Computed values

formula  symmetry  system  theory  result
CuMg₂GaSe₄  I4̄  -  DFT-HSE06  computed smallest valence-to-conduction band separation at the same k-point 2.21 eV; bandgap calculated with spin–orbit coupling (SOC) 2.13 eV
Zr₃AlC  Cmcm  dilute Fe impurity  DFT-PBEsol  enthalpy of solution of Fe 0.43 eV; enthalpy of solution of Fe at saturation 0.84 eV; misfit volume of Fe -7.6 Å^3
CuGaTeS  Cc  -  DFT-r2SCAN  formation energy from the elements -0.49 eV per atom
Tl₂Hg₃Te₄  C2/c  -  r²SCAN+rVV10  bulk modulus K 25 GPa
Bi₂O₂Te  I4/mmm  -  DFT-r2SCAN  elongation of the Wulff polyhedron 1; Wulff shape flatness 1.09; fractional area of the dominant set of symmetry-equivalent faces on the Wulff polyhedron 38 %; Wulff-averaged surface energy 0.40 J/m2; energy of formation for a particle 5 nanometres in size -0.890 eV per atom; ECS sphericity 0.96
Zr6Pd7Ga16  Fm-3m  (110) surface  DFT-r2SCAN  surface energy γ 1.25 J/m2
CsYZnTe₃  Cmcm  -  HSE06+D3  formation energy from the elements -1.30 eV per atom
NbCoB₂ (210)  Pnma  -  the study of adsorption in HSE06+D4 (starting from r²SCAN's structures)  HSE06+D4 adsorption energy of hydrogen -1.06 eV; HSE06+D4 adsorption energy of nitrogen -1.63 eV; HSE06+D4 adsorption energy difference (H minus N) 0.57 eV
YTaC2  R-3m  -  r²SCAN+rVV10  magnetization M 0.00 μB per atom
Lu₆In₅GaO₁₈  Cm  -  r²SCANh  formation energy from the elements -2.87 eV per atom
MnPd₃Ge₂  P6̄2m  -  DFT-r2SCAN  rigidity modulus 45 GPa; elastic modulus 121 GPa
Y₂PtSn  Fm3̄m  -  DFT-r2SCAN  V/N 24.0 Å^3/atom